the gas-phase reaction SiMe3(OEt) + H2O → SiMe3(OH) + EtOH was studied in PBE0-D3(BJ), where its absolute wavenumber of the transition state's imaginary normal mode equals 501 1/cm, its d(O-H) of the breaking bond in the transition state equals 1.348 Å, its d(Si-O) of the breaking bond in the transition state equals 1.910 Å, its dTS(O-H), forming bond equals 1.079 Å and its dTS(Si-O), forming bond equals 1.943 Å.

Within PBE0-D3(BJ), the gas-phase reaction Al(N(CH3)2)2(dmap) → AlH(N(CH3)2)(dmap) + CH3NCH2 (dmap: 1-dimethylamino-2-propoxide) is found to have a modulus of the imaginary harmonic frequency of the transition structure of 422 1/cm, a C–H distance in the transition state, breaking bond of 1.748 Å, an Al–N distance in the transition state, breaking bond of 2.062 Å and a dTS(Al-H), forming bond of 1.749 Å.